First-principles data

At the r2SCAN meta-GGA level, SnO2:H (P42/mnm, 1.56% of O sites, [H] = 8.6×10²⁰ cm⁻³) (periodically repeated neutral dopants, lattice constants fixed at the undoped r2SCAN values) (remark: not checked against measurements) shows a mean linear lattice strain if the cell were freed of 0.198 %, a lattice strain along c if the cell were freed of 0.267 %, a lattice strain perpendicular to c if the cell were freed of 0.163 %, a linear lattice strain per dopant density of 2.30 Å³ and a theoretical change in the band gap from the dopants' lattice strain alone of -0.072 eV.